DFT results

monoclinic TaTiNi10 [C2/m] was studied in EAM (force field), where its v_t (polycrystal) equals 2.836 km s⁻¹ and its Debye temperature from elastic wave velocities equals 416.5 K.

Within SevenNet-l3i5 (machine-learned potential), monoclinic Ba3Sr3ZrO8 [C2/m] is found to have a v_t (polycrystal) of 2.941 km s⁻¹ and a Debye temperature from elastic wave velocities of 359.7 K.